Simulation summary

Ir1 Pd1 Rh6 (C2/m, #12)
functional: r²SCAN
average Bader volume of Rh: 13.7 Å3
average Bader volume of Ir: 15.1 Å3
average Bader volume of Pd: 14.0 Å3

Cu1 La1 (Cmcm, #63)
functional: r²SCAN
average Bader volume of La: 26.6 Å3
average Bader volume of Cu: 23.4 Å3